Simulation summary

Compound & Space group & Method & Energy separation ΔE to the next valence band [eV] \\
\hline
C$_{6}$H$_{16}$F$_{2}$N$_{4}$O$_{2}$ & #1 & r2SCAN+rVV10 & 0.01 \\
(N$_{2}$H$_{5}$)$_{2}$(C$_{2}$N$_{8}$) & #2 & r2SCAN+rVV10 & 0.02 \\